First-principles data

Crystal, Space group, Theory, Result, experimental value
ZrIrCuZn, "I4̄m2, #119", r2SCAN+D3(BJ), mean atomic volume 15.0 Å^3/atom, -
ZnGa₂Te₄, "P4̄2m, #111", DFT-HSE06, calculated energy gap 1.42 eV, "ZnGa2Te4 (defect chalcopyrite, I-4): band gap 1.35 eV (298 K, structure assignment uncertain)"